Computed values

tetragonal Cu2CdGeTe4 in I-4, tetragonal, -4.5% (001) biaxial strain by DFT (r2SCAN) -> average volume per atom 27.6 Å³ per atom
tetragonal MgZr2Pt9 in P4/mmm, tetragonal, (110) biaxial strain, ε∥ = +2%, ε⊥ = 0 by HSEsol -> calculated energy gap 0.00 eV